RPBE-D3//r²SCAN+rVV10 gives NH3 adsorbed on GaN(0001), with NH2 on three in four of the top Ga atoms and NH3 on the rest (coverage 0.95 per nm², intact) (remark: not checked against measurements; the slab has an unscreened polarization field) an adsorption energy E_ads (negative = exothermic) of -0.22 eV.

r²SCAN+rVV10//rev-vdW-DF2 predicts that the reaction Ti(CH3CH(CH3)O)* + H* → Ti* + CH3CH(CH3)OH* on Si-terminated C49-TiSi2(021) (axes a < c < b) (remark: this method puts whole depositions too far uphill) has a reaction energy at infinite separation of the adsorbed species of 2.00 eV.

LAK on r²SCAN geometries predicts that a Zn atom (neighbours O at 1.95, 1.97, 2.00 and 2.04 Å; nearest metal Ga at 2.97 Å; 2.4 Å from the defect) at an O vacancy holding one H (charge 0; as H on metal; the missing O was bonded to 2 Ga and 1 Zn; nearest metals Zn at 1.8 Å, Ga at 1.9 Å, Zn at 2.5 Å, Ga at 2.8 Å and Ga at 3.3 Å) in a-GaZnO (Ga:Zn = 1:1) (remark: not checked against measurements; a learned potential made the glass; the isotropic part lacks core polarization; this form is never the stable one in HSE06) has a ⁶⁷Zn isotropic hyperfine parameter A_iso of 11.7 MHz, a smallest-magnitude principal value of the ⁶⁷Zn hyperfine tensor of 11.0 MHz, an intermediate-magnitude principal value of the ⁶⁷Zn hyperfine tensor of 11.3 MHz and a ⁶⁷Zn hyperfine coupling Azz (largest-magnitude principal value) of 12.9 MHz.

RPBE gives interstitial O at the asymmetric 35.4° grain boundary (1 -4 1)/(-11 -4 5) (Σ27) in bcc Mo (site ranked 18 of 87 from the most stable by a learned potential, 0.79 solute atoms per nm²) (remark: not checked against measurements; the solute changed the boundary's structure) a binding energy relative to the solute's most stable bulk Mo site, negative when bound of -2.14 eV.

RPBE//r²SCAN+rVV10 predicts that the reaction Zn(HCOO)2* + 2 H* (on O) → Zn vacancy holding 2 H + Zn(HCOO)2(g) at a top Zn atom (originally bonded to 3 O) on clean (10-10)-oriented slab of wurtzite ZnO (simulation cell with a 1.34 nm² cross-section parallel to the surface) (remark: not checked against measurements; a state may be metastable) has a desorption energy of the volatile etch product of 1.73 eV.

DFT (r2SCAN) predicts that carbon replacing silicon in beta-Si3N4 (charge +1, Cs symmetry, local vibrational mode: the 2nd highest of 2) has a Δω_harm (¹²C→¹³C at defect C) of -27.2 cm^-1.

transition-state theory on r²SCAN+rVV10 with PBEsol's prefactor predicts that an isolated Ir adatom at an Co-alloyed A-type step edge on Ir(111) (Co in alternate edge sites) (remark: this method missed its lab check on barriers; the adatom is metastable, as it's lower once it enters or rearranges the surface; the added element's arrangement is assumed) has a k_edge per path for hopping along the step foot (T = 25 °C) of 1.3e-12 s⁻¹, a k_edge per path for hopping along the step foot (T = 100 °C) of 1.1e-07 s⁻¹, a k_edge per path for hopping along the step foot (T = 250 °C) of 0.048 s⁻¹ and a k_edge per path for hopping along the step foot (T = 400 °C) of 63 s⁻¹.

HISS predicts that an Al2O3/SiO2 bilayer on Si(001) (interface 1, the upper (001) face of Si against SiO2) (remark: one small model of the interface; the same calculation in HSE06 missed its lab check) has a height of the Si valence band maximum above that of amorphous SiO2 of 4.33 eV and a conduction-band discontinuity ΔEc, amorphous SiO2 minus Si of 2.81 eV.